Pd₃ZnO₆ (space group No. 65), Cu_{Zn} defect, 1 in every 4 substituted / HSE / theoretical largest energy gap near the Fermi level 0.988 eV / theoretical energy gap between occupied and unoccupied states 0.988 eV / net μ_spin per cell 1 Bohr magnetons / largest single-site spin moment (m_max) 0.770 Bohr magnetons
Ti₄Rh₅Al (space group No. 123), (101) facet, thickness t = 8.6 Å / HSE / theoretical bandgap 0.0 eV
Ba₂Mn₃As₂O₂ (space group No. 139), (100) facet, thickness t = 5.9 Å / r²SCAN (remark: not the ground state) / density of states within about 0.2 eV of the Fermi energy 0.330 states/eV per atom / spin polarization near the Fermi level 57.96 % / largest single-site spin moment (m_max) 4.191 Bohr magnetons
MgTiFe₄ (space group No. 216), Mn_{Ti} defect, 1 in every 4 substituted / GGA-PBEsol (remark: doubtful) / density of states within about 0.4 eV of the Fermi energy 0.830 states/eV per atom / spin polarization near the Fermi level 8.72 % / net μ_spin per cell 23.76 Bohr magnetons / largest single-site spin moment (m_max) 2.800 Bohr magnetons
vanadium sesquisulfide (space group No. 167), (112̄0) facet, thickness t = 8.4 Å / HSE (remark: doubtful) / conduction band minimum below the vacuum level 5.1 eV
In₃Se₂S₂ (space group No. 74) / HSE (remark: doubtful: the cell and its end members may not have kept one structure) / ΔH_mix relative to In₃S₄ (Fd3̄m) and In₃Se₄ (Fd3̄m) 5.405 meV atom⁻¹
Ba₂SrS₃ (space group No. 164), (101̄0) facet, thickness t = 7.6 Å / AM05 / conduction band minimum below the vacuum level 1.9 eV
Si₁₁C (space group No. 25), neutral Vac_{Si} defect (site 7 of 7), supercell of 48 atoms, under silicon-rich conditions / r²SCAN (remark: doubtful) / formation enthalpy 1.7 eV
TiGeN₂O (space group No. 9), (010) facet, thickness t = 6.0 Å / HSE / theoretical min. direct gap 3.169 eV
CoCuAl₅ (space group No. 160), (112̄0) facet, thickness t = 7.0 Å / optPBE-vdW / electron work function 4.3 eV
Nb2W3Mo4 (space group P-3m1) / GGA-PBEsol / lowest optical phonon frequency at Γ (imaginary shown as negative) 117.9 cm^-1
FeIr₃Rh₁₂ (space group No. 123), Ag_{Rh} defect (site 1 of 5), dopant: Ag, 8.33% / PBEsol+DMFT / highest long-lived on-site d-electron moment in the paramagnetic (PM) phase 2.780 Bohr magnetons / max. instantaneous d moment 2.939 Bohr magnetons
Rb2NaNbOF5 (space group I4mm), neutral F vacancy (2-fold site), 30-atom cell / WC (remark: doubtful: the average over energy may be far from the value at the Fermi level itself, and can even change the other way) / density of states within about 0.4 eV of the Fermi energy 0.328 states/eV per atom
YSc2N3 (space group P4/nmm), (100) surface, 9.8 Å film / HSE / IP 3.6 eV
BaPd₂Al₉ (space group No. 191) / HSE / density of states within about 0.4 eV of the Fermi energy 0.299 states/eV per atom
CrAlSe₃ (space group No. 11), nanosheet, 2 ML / r2SCAN+rVV10 / magnetic moment 0.6 Bohr magnetons per atom